HSE06 ΔSCF on r2SCAN geometries run on amorphous InGaZnO4 of low density (5.53 g/cm³), In atom (neighbours O at 2.03, 2.11, 2.12, 2.28 and 2.32 Å; nearest metal Ga at 2.98 Å; 2.58 Å from the defect) at an O vacancy (charge +2; the missing O was bonded to 2 In and 2 Zn; nearest metals In at 2.0 Å, Zn at 2.5 Å, In at 2.6 Å, Zn at 3.1 Å and Zn at 3.3 Å) (remark: not checked against measurements; a learned potential made the glass; includes a lasting rearrangement of the glass; without the cell's charged background, about 0.2 eV higher per unit of positive charge) finished: core-level In 3d binding-energy shift (relative to its element's mean in the defect-free film) = 0.62 eV